Computed values

formula, space group, system, theory, remark, result
KORb, P42/mmc, -, DFT-PBEsol, -, directionally averaged hole effective mass (harmonic mean) 2.907 m₀; Hill-averaged shear modulus GH 10.03 GPa; modulus of elasticity (Hill average) 26.96 GPa; elastic stiffness c11 43.63 GPa; elastic stiffness c12 31.36 GPa
A15 Ta3Au, Pm-3n, -0.5% biaxial strain in the (001) plane, TM, -, mean density of states in a window of roughly ±0.2 eV centred on EF 1.466 states/eV per atom; E_strained − E_unstrained 1.335 meV per atom; average in-plane stress (tensile positive) -2.397 GPa
Mo3Ta, Immm, -, DFT-r2SCAN, -, mean density of states in a window of roughly ±0.4 eV centred on EF 0.477 states/eV per atom
Ca2H6Ru, Fm-3m, lattice parameters set to Sr2RuH6 values, DFT-PBEsol, -, avg. NN distance rNN 1.927 angstrom; average Ca-site bond length (12 nearest neighbors) 2.665 angstrom
Pt2S2Se4Ti, P3m1, -, optB88-vdW, -, mean density of states in a window of roughly ±0.2 eV centred on EF 0.258 states/eV per atom
BaMg2In2, I4/mmm, -, rSCAN, doubtful: it includes the strain energy of another functional's geometry, formation energy per atom -0.42 eV/atom
CaRuNiO6, P312, -, DFT-r2SCAN, -, net magnetic moment μ 0.22 Bohr magnetons per atom
NiTi2W, Fm-3m, -, LDA (VWN), -, mean density of states in a window of roughly ±0.2 eV centred on EF 0.513 states/eV per atom; ⟨vF⟩ 3.061 10⁵ m/s
AuNi2, I4/mmm, -, DFT-HSE06, doubtful: the cell isn't fully relaxed, mean density of states in a window of roughly ±0.4 eV centred on EF 0.312 states/eV per atom; spin polarization ratio near the Fermi energy -32.03 %; largest atomic spin magnetic moment 0.996 μ_B
WMoRu3Ir3, Amm2, -, DFT-PBEsol, -, bulk modulus B 361 GPa
AlIn3P3Sb, R3m, -, MACE-MPA-0 (machine-learned potential), without LO-TO splitting, top zone-centre optical mode 334 cm-1
InGa5As6, P31m, -, PET-OMat-S (machine-learned potential), -, atomic volume 24.7 Å3/atom
RhIr2Al3, P4/mmm, on the lattice of RhNi2Al3, DFT-PBEsol, -, phonon-limited basal-plane resistivity at 300 K 4.327 μΩ cm; phonon-limited electrical resistivity ρc at 300 K 3.932 μΩ cm; EPC constant λ 0.124; conduction-electron mean free path at 300 K 89.57 nm
K3RbSeTe, R3m, -, MACE-MPA-0 (machine-learned potential), -, formation energy per atom -1.06 eV/atom
AgHg2I5, P1, -, DFT-PBEsol, -, Debye temperature ΘD from the average sound velocity 75.80 K
GaGeMn, P4/nmm, "ε_[100] = -2.4%, uniaxial", DFT-HSE06, doubtful; without LO-TO splitting, top zone-centre optical mode 247 cm-1
AgLa2C3O9F, P-6m2, -, r2SCAN+D3(BJ), -, formation energy per atom -2.36 eV/atom
S2Te2TiW, P-6m2, -, r2SCAN+rVV10, -, atomic volume 22.3 Å3/atom
IrPt2, P-3m1, -, PET-OMAD-S (machine-learned potential), -, atomic volume 14.7 Å3/atom
AgCuSr2, P4/mmm, -, DFT-HSE06, -, elastic stiffness c13 15.05 GPa; elastic stiffness c33 44.49 GPa; elastic stiffness c44 12.86 GPa; Poisson's ratio νH in the Hill approximation 0.264; longitudinal sound velocity vl (polycrystalline) 3.015 km/s; isotropic aggregate VS 1.707 km/s
AgN2P, I-42d, -, RPA@r2SCAN, -, formation energy per atom -0.06 eV/atom
BiDy4Pt4Sb3, P-43m, -, DFT-r2SCAN, doubtful, mean density of states in a window of roughly ±0.4 eV centred on EF 1.276 states/eV per atom
Cd4MgS4Se, R3m, "(11-20) biaxial strain, ε∥ = +2.4%, ε⊥ = 0", DFT-r2SCAN, without LO-TO splitting, top zone-centre optical mode 345 cm-1
Bi2GaInS2, Cm, [001]–[010] shear strain: +3.38%, HSE06+D3(BJ), -, calculated E_gap 0.74 eV
Na2Se3Zr, C2/m, -, DFT (LDA), doubtful: it includes the strain energy of another functional's geometry, formation energy per atom -1.31 eV/atom
HfNiPd, I4mm, -, DFT-PBEsol, without LO-TO splitting, top zone-centre optical mode 199 cm-1
GaIn2N3, P-3m1, "ε_[0001] = +1.5%, uniaxial", DFT-r2SCAN, -, E_strained − E_unstrained 2.908 meV per atom; uniaxial normal stress (compression negative) 5.576 GPa
CsSbTe2, R3m, -, DFT-PBEsol, -, Hill-averaged shear modulus GH 14.51 GPa; modulus of elasticity (Hill average) 37.11 GPa; elastic stiffness c11 43.02 GPa; elastic stiffness c12 17.48 GPa; elastic stiffness c13 20.12 GPa
H2PdZr2, I4/mmm, -, DFT (LDA), -, calculated E_gap 0.00 eV
Ba4Hf3O12Sn, P4/mmm, -, MACE-MPA-0 (machine-learned potential), -, lowest zone-centre optic mode frequency (negative when imaginary) 54.78 cm-1
HfSe2Te2V, P-3m1, -, r2SCAN+D3(BJ), -, mean density of states in a window of roughly ±0.2 eV centred on EF 0.519 states/eV per atom; spin polarization ratio near the Fermi energy 68.59 %; largest atomic spin magnetic moment 1.625 μ_B
Cd2Pt3, P-3m1, -, DFT-r2SCAN, -, "mean density of states in a window of roughly ±0.2 eV centred on EF 0.540 states/eV per atom; orientationally averaged unscreened plasma frequency 6.351 eV; bare in-plane plasma frequency ωp,ab 6.762 eV; unscreened plasma frequency along c 5.435 eV; bulk resistivity × MFP, directional mean 8.953 10⁻¹⁶ Ω m²; basal-plane ρλ 7.351 10⁻¹⁶ Ω m²"